Computed values

With r2SCAN, we obtain for tetragonal perovskite TiSnO3 an electron effective mass of 1.30 m_0.
Calculations on CaMn2Cm2Ti2O12 (P1, #1) with r2SCAN+U yield an electron effective mass of 1.10 m_0.